DFT results

Zr9Pd11 [I4/m], at 8 GPa / r2SCAN / ΔV/V0: -4.803 %
Cr1 Mn1 V2 [P4/mmm, no. 123] / RPA@r²SCAN / ΔEf: -0.21 eV per atom